Ca5LaS6 (C2/m) by DFT (r2SCAN) => theoretical bandgap energy 0.00 eV
Sc6Mg5Zn (Cmmm) by DFT (r2SCAN) => resistivity–mean free path product along the worst axis 18.4 ×10⁻¹⁶ Ω m², spin polarisation of the current 2 %